Compound; Space group; Method; Remark; Mixing enthalpy with respect to Pmm2 YGa3N4 and Pmm2 YGa3As4 [meV atom⁻¹]
Y2Ga6As3N5; Amm2; DFT (r2SCAN); doubtful: the cell and its end members may not have kept one structure; 112.7